{"compound": "La3Co3Sb", "space_group": "P63/m", "system": "Bi substituting for Sb, 1 in 4", "method": "HSE12s", "remark": "doubtful: the cell isn't fully relaxed", "electronic DOS in a window of about ±0.4 eV centered on the Fermi energy [states/eV per atom]": 0.655, "DOS spin polarization near E_F [%]": 8.28, "total spin moment m_s of the cell [μB]": 18.18, "maximum spin magnetic moment on a single atom [μB]": 2.422}
{"compound": "Zr₃Pd₂Al", "space_group": "#123", "system": "Ta at the Zr position (Ta_Zr) (next to 4 Al, 4 Pd and 4 Zr), substituted fraction x = 1/12", "method": "r²SCAN+SOC", "electronic DOS in a window of about ±0.4 eV centered on the Fermi energy [states/eV per atom]": 0.847}
{"compound": "Ti₂TaGe₆", "space_group": "#21", "method": "r²SCAN+D3(BJ)", "electronic DOS in a window of about ±0.4 eV centered on the Fermi energy [states/eV per atom]": 0.315}
{"compound": "TaCo4Al3", "space_group": "I4/mmm", "system": "Ga substituting for Al (site 2 of 2), 1 in 12", "method": "HSE06", "electronic DOS in a window of about ±0.4 eV centered on the Fermi energy [states/eV per atom]": 0.269, "DOS spin polarization near E_F [%]": -18.09, "total spin moment m_s of the cell [μB]": 10.46, "maximum spin magnetic moment on a single atom [μB]": 1.038}
{"compound": "WP₄", "space_group": "#15", "system": "As at the P position (As_P) (next to 2 P and 2 W), substituted fraction x = 1/24", "method": "PBEsol", "electronic DOS in a window of about ±0.4 eV centered on the Fermi energy [states/eV per atom]": 0.155}
{"compound": "Co₃ZnGa₂", "space_group": "#123", "system": "Fe at the Co position (Fe_Co) (next to 8 Ga), substituted fraction x = 1/12", "method": "PBEsol", "electronic DOS in a window of about ±0.4 eV centered on the Fermi energy [states/eV per atom]": 0.744}
{"compound": "Sc₄AsSe₃", "space_group": "#65", "method": "PBEsol", "electronic DOS in a window of about ±0.4 eV centered on the Fermi energy [states/eV per atom]": 0.506}
{"compound": "La₂YSn", "space_group": "#123", "system": "neutral Y antisite on the Sn site (Y_Sn), 32 atoms per supercell", "method": "r²SCAN+D3(BJ)-ATM", "electronic DOS in a window of about ±0.4 eV centered on the Fermi energy [states/eV per atom]": 1.146}